r²SCAN+rVV10 predicts that MgHg4Te5 (space group Cmc21) has a density of 7.05 g cm⁻³, an E_compound − E_competing phases of 14 meV atom⁻¹ and an E_coh per atom of 2.05 eV per atom.